Computed values

* PbNiBr6 (space group R-3, #148): optB88-vdW volume 29 Å^3/atom
* MgFeMnV (space group P-43m, #215): r2SCAN meta-GGA (remark: doubtful) volume 15 Å^3/atom
* Ga3Ir2Fe (space group P4/mmm, #123): HSE06 hybrid DFT theoretical electronic band gap 0.0 eV
* CsAs4N3O6 (space group P6/mmm, #191), sheared by +3.6% between the [1-100] and [11-20] axes: r2SCAN meta-GGA energy difference ΔE with respect to the unstrained lattice 2.999 meV/atom, shearing stress 1.508 GPa
* rhombohedral SnCdO3, uniaxial strain ε = +2.4% along [1-100]: GW (G₀W₀@HSE06) theoretical direct band gap 3.084 eV [measured: unstrained SnCdO3 (ilmenite, R-3): band gap 3.07 eV]
* OsCoCa2O6 (space group I4/m, #87): DFT (PBEsol) volume 11 Å^3/atom
* PbCaBa (space group Pnma, #62), -1.5% biaxial strain parallel to (100): HSE06 hybrid DFT theoretical electronic band gap 0.7 eV
* Sc2C (space group P-3m1, #164), -0.75% biaxial strain parallel to (0001): DFT (PBEsol) volume 17 Å^3/atom
* C11H15AgCl2N2O2 (space group P1, #1): evGW0@r2SCAN theoretical electronic band gap 3.1 eV
* ReF6 (space group R-3, #148), 2 GPa: r2SCAN+D3(BJ) theoretical electronic band gap 0.3 eV
* Pd2CoZr3Ge3 (space group Amm2, #38): r2SCAN meta-GGA volume 17 Å^3/atom
* TaAg3S3Te (space group R3m, #160): MACE-MPA-0 (machine-learned potential) formation energy per atom -0.4 eV/atom
* Mo2ZrVSe8 (space group Pmm2): r2SCAN+D3(BJ) volume 21 Å^3/atom
* SnPb5Se6 (space group C2/m, #12): HSE06 hybrid DFT density 7.766 g cm⁻³, ⟨dNN⟩ 3.050 Å, cell length a 7.526 Å, unit-cell parameter b 13.04 Å, c-axis length 7.527 Å, angle β between the conventional lattice vectors a and c 109.5 deg
* HgMg3N2O (space group P4/mmm, #123): CHGNet 0.3.0 (machine-learned potential) elastic tensor component C44 13.46 GPa, ν (Hill average) 0.332, polycrystalline P-wave velocity 4.412 km/s, transverse elastic wave velocity in the polycrystal 2.214 km/s, Debye temperature from elastic wave velocities 322.7 K
* C12H12N2Te2 (space group P-1, #2), 3 GPa: HSE06+D3 theoretical electronic band gap 1.9 eV